Q: What does HISS give for CdSnS2 (R-3m)?
A: The cell volume per atom is 22.2 Å3/atom.